Calculated properties

[detailed balance with unit sticking on RPBE//rev-vdW-DF2] adsorbed C2H2 on Mo(110) (remark: the same calculation in rev-vdW-DF2 missed its lab check on binding energies): log10 of the desorption rate constant in s⁻¹ (200 °C) = -18.9, log10 of the desorption rate constant in s⁻¹ (300 °C) = -12.6, log10 of the desorption rate constant in s⁻¹ (400 °C) = -8.2